DFT results

We ran r2SCAN on ZrTi4Be5 (space group P4/mmm, #123) and found that its formation energy is -0.1 eV atom⁻¹.

When LiZnFeF6 (space group P42nm) is calculated with r2SCAN+U, the density is 4.05 g cm⁻³ and the formation energy ΔEcp relative to the most competing phases is -11 meV/atom.